{"formula": "BeHfN2", "sg": "R-3m", "xc": "DFT-r2SCAN", "formation energy [eV/atom]": -1.47}
{"formula": "SrY5P2S4", "sg": "P-3m1", "xc": "DFT-r2SCAN", "formation energy [eV/atom]": -2.20}